DFT results

PBEsol on HSE06 geometries run on monoclinic HfO2 [P21/c], C on O's site next to Zr on Hf's site, charge +3, spin 1/2, on the O site with 3 Hf at a mean 2.08 Å, about C1 symmetry, nucleus: Hf with 6 O at 2.03 to 2.28 Å and 1 C at 2.45 Å, 2.45 Å from the atom with the most spin finished: net spin on the atom (in its Voronoi cell) = 0.055 electrons